Calculated properties

r2SCAN run on AsBi₃O₇ (C222₁) finished: c-axis electron effective mass = 0.34 m_e, electron effective mass along b = 0.66 m_e, a-axis electron effective mass = 0.84 m_e
r2SCAN+rVV10 run on zinc indium selenide (P3m1) finished: minimum zinc–selenium bond distance d_min = 2.41 Å, minimum indium–selenium bond distance d_min = 2.56 Å
r2SCAN run on ordered MnFe₂Ge₀.₂₅Si₀.₇₅ (R3̄m) finished: mean Bader effective charge QB of Mn = 0.53 e, mean Bader effective charge QB of Fe = -0.23 e, mean Bader effective charge QB of Ge = -0.22 e, mean Bader effective charge QB of Si = -0.02 e
r2SCAN+rVV10 run on ordered Mg₀.₅Cd₀.₅SnP₂ (I4̄) finished: band-gap shift per unit pressure = 81.7 meV/GPa, calculated dE_g/d ln V = -5.39 eV, calculated derivative of the smallest direct gap with respect to ln V = -5.39 eV, hydrostatic bulk modulus = 65.9 GPa
r2SCAN run on CoLa₃Sn (P1̄) finished: (ρλ)_max (worst transport axis) = 39.1 ×10⁻¹⁶ Ω m²
r2SCAN+rVV10 shifted to the HSE06 gap run on CsKNaSb (P3̄m1) finished: RI (long-wavelength limit) = 2.57, optical permittivity ε_opt = 6.59, refractive index at 589 nm = 3.14, birefringence in the long-wavelength limit = 0.058, birefringence Δn at 589 nm = 0.003, optical absorption edge at 1 μm⁻¹ (direct transitions only) = 1.27 eV
r2SCAN+rVV10 shifted to the HSE06 gap run on Rb2IBr8 (P-1) finished: n(589 nm) at 25° from c = 1.06, refractive index at 589 nm for light polarized at 30° to a = 1.89, principal refractive index at 589 nm (12° from b) = 3.38
r2SCAN run on Ag₂Ga₄Sc₃ (C2/m) finished: elastic stiffness C44 = 53.0 GPa, elastic stiffness C55 = 48.8 GPa, elastic stiffness C66 = 58.1 GPa, elastic stiffness C15 = -18.3 GPa, elastic stiffness C25 = -4.5 GPa, elastic stiffness C35 = -16.2 GPa
r2SCAN+rVV10 run on As₂Ba₂Se₅ (Ima2) finished: mean Bader atomic volume of barium = 29.5 Å^3, mean Bader atomic volume of arsenic = 22.7 Å^3, mean Bader atomic volume of selenium = 34.5 Å^3
r2SCAN run on RhScY (P2₁/m) finished: ε2^inter(0.5 eV) = 55, ε2^inter(0.75 eV) = 25, ε2^inter(1 eV) = 22, ε2^inter(1.25 eV) = 26, ε2^inter(1.5 eV) = 25, ε2^inter(2 eV) = 13
r2SCAN run on Ga₃Mg₅ (Cmmm) finished: Ga 4s contribution to N(EF) in states per eV per Ga atom = 0.063, Ga 4p contribution to N(EF) in states per eV per Ga atom = 0.52
HSE06 run on NaOsCl6 (R-3) finished: calculated band-gap energy = 2.06 eV